compound & system & method & remark & result \\
\hline
gaseous Ge(hmds)(OH) & name: (bis(trimethylsilyl)amido)(hydroxo)germanium & G0W0@ωB97X-D3(BJ)//ωB97X-D3(BJ) & - & binding energy of occupied level 19 (counted from the highest, with levels of like energy grouped) 17.5 eV \\
gaseous Zr(NHtBu)(OMe)3 & name: (tert-butylamido)trimethoxozirconium & G0W0@ωB97X-D3(BJ)//ωB97X-D3(BJ) & not checked against measurements & binding energy of occupied level 19 (counted from the highest, with levels of like energy grouped) 23.4 eV; binding energy of occupied level 20 (counted from the highest, with levels of like energy grouped) 26.7 eV; binding energy of occupied level 21 (counted from the highest, with levels of like energy grouped) 29.6 eV; binding energy of occupied level 22 (counted from the highest, with levels of like energy grouped) 36.7 eV \\
gaseous Mo(cod)(CO) & name: carbonyl(1,5-cyclooctadiene)molybdenum & G0W0@ωB97X-D3(BJ)//ωB97X-D3(BJ) & not checked against measurements & binding energy of occupied level 19 (counted from the highest, with levels of like energy grouped) 18.0 eV; binding energy of occupied level 20 (counted from the highest, with levels of like energy grouped) 19.3 eV; binding energy of occupied level 21 (counted from the highest, with levels of like energy grouped) 21.6 eV; binding energy of occupied level 22 (counted from the highest, with levels of like energy grouped) 24.1 eV; binding energy of occupied level 23 (counted from the highest, with levels of like energy grouped) 25.6 eV; binding energy of occupied level 24 (counted from the highest, with levels of like energy grouped) 32.8 eV \\
gaseous TaCl4(OiPr) & name: tetrachloro(isopropoxo)tantalum & G0W0@ωB97X-D3(BJ)//ωB97X-D3(BJ) & not checked against measurements & binding energy of occupied level 19 (counted from the highest, with levels of like energy grouped) 24.4 eV; binding energy of occupied level 20 (counted from the highest, with levels of like energy grouped) 24.7 eV; binding energy of occupied level 21 (counted from the highest, with levels of like energy grouped) 25.2 eV; binding energy of occupied level 22 (counted from the highest, with levels of like energy grouped) 25.4 eV; binding energy of occupied level 23 (counted from the highest, with levels of like energy grouped) 31.6 eV \\
gaseous CoF(iPr-amd) & name: (N,N'-diisopropylacetamidinato)fluorocobalt & G0W0@ωB97X-D3(BJ)//ωB97X-D3(BJ) & not checked against measurements & binding energy of occupied level 19 (counted from the highest, with levels of like energy grouped) 12.7 eV; binding energy of occupied level 20 (counted from the highest, with levels of like energy grouped) 12.8 eV; binding energy of occupied level 21 (counted from the highest, with levels of like energy grouped) 13.0 eV; binding energy of occupied level 22 (counted from the highest, with levels of like energy grouped) 13.0 eV; binding energy of occupied level 23 (counted from the highest, with levels of like energy grouped) 13.1 eV; binding energy of occupied level 24 (counted from the highest, with levels of like energy grouped) 13.3 eV \\
gaseous Si(NiPr2) & name: (diisopropylamido)silicon & G0W0@ωB97X-D3(BJ)//ωB97X-D3(BJ) & not checked against measurements & binding energy of occupied level 19 (counted from the highest, with levels of like energy grouped) 25.1 eV; binding energy of occupied level 20 (counted from the highest, with levels of like energy grouped) 28.0 eV \\
gaseous WO2(OiPr)2 & name: diisopropoxodioxotungsten & G0W0@ωB97X-D3(BJ)//ωB97X-D3(BJ) & not checked against measurements & binding energy of occupied level 19 (counted from the highest, with levels of like energy grouped) 27.7 eV; binding energy of occupied level 20 (counted from the highest, with levels of like energy grouped) 31.0 eV \\
gaseous Zn(dmae) & name: (2-dimethylaminoethoxo)zinc & G0W0@ωB97X-D3(BJ)//ωB97X-D3(BJ) & not checked against measurements & binding energy of occupied level 19 (counted from the highest, with levels of like energy grouped) 17.0 eV; binding energy of occupied level 20 (counted from the highest, with levels of like energy grouped) 17.2 eV; binding energy of occupied level 21 (counted from the highest, with levels of like energy grouped) 19.4 eV; binding energy of occupied level 22 (counted from the highest, with levels of like energy grouped) 21.2 eV; binding energy of occupied level 23 (counted from the highest, with levels of like energy grouped) 23.7 eV; binding energy of occupied level 24 (counted from the highest, with levels of like energy grouped) 23.8 eV \\
gaseous ScCl2(NEtMe) & name: dichloro(ethylmethylamido)scandium & G0W0@ωB97X-D3(BJ)//ωB97X-D3(BJ) & not checked against measurements & binding energy of occupied level 19 (counted from the highest, with levels of like energy grouped) 27.6 eV; binding energy of occupied level 20 (counted from the highest, with levels of like energy grouped) 39.4 eV \\
gaseous Hf(NHtBu)(OMe)3 & name: (tert-butylamido)trimethoxohafnium & G0W0@ωB97X-D3(BJ)//ωB97X-D3(BJ) & not checked against measurements & binding energy of occupied level 19 (counted from the highest, with levels of like energy grouped) 21.7 eV; binding energy of occupied level 20 (counted from the highest, with levels of like energy grouped) 22.2 eV; binding energy of occupied level 21 (counted from the highest, with levels of like energy grouped) 23.5 eV; binding energy of occupied level 22 (counted from the highest, with levels of like energy grouped) 26.7 eV; binding energy of occupied level 23 (counted from the highest, with levels of like energy grouped) 29.9 eV \\
gaseous SiEt(OMe)2 & name: ethyldimethoxosilicon & G0W0@ωB97X-D3(BJ)//ωB97X-D3(BJ) & not checked against measurements & binding energy of occupied level 19 (counted from the highest, with levels of like energy grouped) 22.5 eV; binding energy of occupied level 20 (counted from the highest, with levels of like energy grouped) 24.1 eV; binding energy of occupied level 21 (counted from the highest, with levels of like energy grouped) 30.9 eV; binding energy of occupied level 22 (counted from the highest, with levels of like energy grouped) 31.4 eV \\
gaseous Pd(OAc) & name: (acetato)palladium & G0W0@ωB97X-D3(BJ)//ωB97X-D3(BJ) & not checked against measurements & binding energy of occupied level 19 (counted from the highest, with levels of like energy grouped) 23.8 eV; binding energy of occupied level 20 (counted from the highest, with levels of like energy grouped) 29.6 eV; binding energy of occupied level 21 (counted from the highest, with levels of like energy grouped) 32.6 eV \\
gaseous Pd(OH)(hfac) & name: (hexafluoroacetylacetonato)(hydroxo)palladium & G0W0@ωB97X-D3(BJ)//ωB97X-D3(BJ) & not checked against measurements & binding energy of occupied level 19 (counted from the highest, with levels of like energy grouped) 19.0 eV; binding energy of occupied level 20 (counted from the highest, with levels of like energy grouped) 20.8 eV; binding energy of occupied level 21 (counted from the highest, with levels of like energy grouped) 21.4 eV; binding energy of occupied level 22 (counted from the highest, with levels of like energy grouped) 22.5 eV; binding energy of occupied level 23 (counted from the highest, with levels of like energy grouped) 24.1 eV; binding energy of occupied level 24 (counted from the highest, with levels of like energy grouped) 25.0 eV \\
gaseous Mo(acac) & name: (acetylacetonato)molybdenum & G0W0@ωB97X-D3(BJ)//ωB97X-D3(BJ) & not checked against measurements; a ground state's spin is unsure & binding energy of occupied level 19 (counted from the highest, with levels of like energy grouped) 16.6 eV; binding energy of occupied level 20 (counted from the highest, with levels of like energy grouped) 17.8 eV; binding energy of occupied level 21 (counted from the highest, with levels of like energy grouped) 19.5 eV; binding energy of occupied level 22 (counted from the highest, with levels of like energy grouped) 22.7 eV; binding energy of occupied level 23 (counted from the highest, with levels of like energy grouped) 24.1 eV; binding energy of occupied level 24 (counted from the highest, with levels of like energy grouped) 24.8 eV \\
gaseous Co(CO)2(NO)(NMe3) & name: dicarbonyl(nitrosyl)(trimethylamine)cobalt & G0W0@ωB97X-D3(BJ)//ωB97X-D3(BJ) & not checked against measurements; spin-contaminated & binding energy of occupied level 19 (counted from the highest, with levels of like energy grouped) 15.7 eV; binding energy of occupied level 20 (counted from the highest, with levels of like energy grouped) 16.3 eV; binding energy of occupied level 21 (counted from the highest, with levels of like energy grouped) 16.8 eV; binding energy of occupied level 22 (counted from the highest, with levels of like energy grouped) 17.3 eV; binding energy of occupied level 23 (counted from the highest, with levels of like energy grouped) 18.8 eV; binding energy of occupied level 24 (counted from the highest, with levels of like energy grouped) 19.0 eV \\
gaseous GeCl3(OtBu) & name: (tert-butoxy)trichlorogermane & G0W0@ωB97X-D3(BJ)//ωB97X-D3(BJ) & not checked against measurements & binding energy of occupied level 19 (counted from the highest, with levels of like energy grouped) 22.9 eV; binding energy of occupied level 20 (counted from the highest, with levels of like energy grouped) 25.2 eV; binding energy of occupied level 21 (counted from the highest, with levels of like energy grouped) 25.4 eV; binding energy of occupied level 22 (counted from the highest, with levels of like energy grouped) 26.4 eV; binding energy of occupied level 23 (counted from the highest, with levels of like energy grouped) 31.2 eV \\
gaseous Nb(NtBu)(NEt2)2 & name: (tert-butylimido)bis(diethylamido)niobium & G0W0@ωB97X-D3(BJ)//ωB97X-D3(BJ) & not checked against measurements & binding energy of occupied level 19 (counted from the highest, with levels of like energy grouped) 14.8 eV; binding energy of occupied level 20 (counted from the highest, with levels of like energy grouped) 15.5 eV; binding energy of occupied level 21 (counted from the highest, with levels of like energy grouped) 15.9 eV; binding energy of occupied level 22 (counted from the highest, with levels of like energy grouped) 16.4 eV; binding energy of occupied level 23 (counted from the highest, with levels of like energy grouped) 17.0 eV; binding energy of occupied level 24 (counted from the highest, with levels of like energy grouped) 18.8 eV \\
gaseous Hf(CF3)(NMe2)3 & name: tris(dimethylamido)(trifluoromethyl)hafnium & G0W0@ωB97X-D3(BJ)//ωB97X-D3(BJ) & not checked against measurements & binding energy of occupied level 19 (counted from the highest, with levels of like energy grouped) 23.1 eV; binding energy of occupied level 20 (counted from the highest, with levels of like energy grouped) 27.3 eV; binding energy of occupied level 21 (counted from the highest, with levels of like energy grouped) 36.4 eV; binding energy of occupied level 22 (counted from the highest, with levels of like energy grouped) 38.7 eV \\
gaseous acnac & name: the neutral radical of the 4-methylamino-3-penten-2-onato ligand & G0W0@ωB97X-D3(BJ)//ωB97X-D3(BJ) & not checked against measurements & binding energy of occupied level 19 (counted from the highest, with levels of like energy grouped) 17.2 eV; binding energy of occupied level 20 (counted from the highest, with levels of like energy grouped) 18.8 eV; binding energy of occupied level 21 (counted from the highest, with levels of like energy grouped) 22.0 eV; binding energy of occupied level 22 (counted from the highest, with levels of like energy grouped) 22.9 eV; binding energy of occupied level 23 (counted from the highest, with levels of like energy grouped) 24.0 eV; binding energy of occupied level 24 (counted from the highest, with levels of like energy grouped) 24.8 eV \\
gaseous GeF(dmamp) & name: (1-dimethylamino-2-methyl-2-propoxo)fluorogermanium & G0W0@ωB97X-D3(BJ)//ωB97X-D3(BJ) & - & binding energy of occupied level 19 (counted from the highest, with levels of like energy grouped) 16.9 eV; binding energy of occupied level 20 (counted from the highest, with levels of like energy grouped) 17.9 eV; binding energy of occupied level 21 (counted from the highest, with levels of like energy grouped) 18.5 eV \\
gaseous Ru(CO)(tBu-dad) & name: carbonyl(1,4-di-tert-butyl-1,4-diazabutadiene)ruthenium & G0W0@ωB97X-D3(BJ)//ωB97X-D3(BJ) & not checked against measurements; a ground state's spin is unsure & binding energy of occupied level 19 (counted from the highest, with levels of like energy grouped) 15.0 eV; binding energy of occupied level 20 (counted from the highest, with levels of like energy grouped) 15.4 eV; binding energy of occupied level 21 (counted from the highest, with levels of like energy grouped) 15.7 eV; binding energy of occupied level 22 (counted from the highest, with levels of like energy grouped) 16.6 eV; binding energy of occupied level 23 (counted from the highest, with levels of like energy grouped) 16.9 eV; binding energy of occupied level 24 (counted from the highest, with levels of like energy grouped) 17.4 eV \\
gaseous WOCl4(py) & name: tetrachlorooxo(pyridine)tungsten & G0W0@ωB97X-D3(BJ)//ωB97X-D3(BJ) & not checked against measurements & binding energy of occupied level 19 (counted from the highest, with levels of like energy grouped) 15.7 eV; binding energy of occupied level 20 (counted from the highest, with levels of like energy grouped) 17.0 eV; binding energy of occupied level 21 (counted from the highest, with levels of like energy grouped) 17.1 eV; binding energy of occupied level 22 (counted from the highest, with levels of like energy grouped) 18.7 eV; binding energy of occupied level 23 (counted from the highest, with levels of like energy grouped) 21.4 eV; binding energy of occupied level 24 (counted from the highest, with levels of like energy grouped) 24.5 eV \\
gaseous RhCl(PF3)2 & name: chlorobis(trifluorophosphine)rhodium & G0W0@ωB97X-D3(BJ)//ωB97X-D3(BJ) & not checked against measurements & binding energy of occupied level 19 (counted from the highest, with levels of like energy grouped) 39.0 eV; binding energy of occupied level 20 (counted from the highest, with levels of like energy grouped) 40.6 eV \\
gaseous CuCp(PF3) & name: (cyclopentadienyl)(trifluorophosphine)copper & G0W0@ωB97X-D3(BJ)//ωB97X-D3(BJ) & not checked against measurements & binding energy of occupied level 19 (counted from the highest, with levels of like energy grouped) 38.7 eV; binding energy of occupied level 20 (counted from the highest, with levels of like energy grouped) 40.2 eV \\
gaseous GeMe(OMe)2 & name: dimethoxo(methyl)germanium & G0W0@ωB97X-D3(BJ)//ωB97X-D3(BJ) & not checked against measurements & binding energy of occupied level 19 (counted from the highest, with levels of like energy grouped) 30.8 eV \\
gaseous SiH2(OtBu) & name: (tert-butoxo)dihydridosilicon & G0W0@ωB97X-D3(BJ)//ωB97X-D3(BJ) & not checked against measurements & binding energy of occupied level 19 (counted from the highest, with levels of like energy grouped) 31.0 eV \\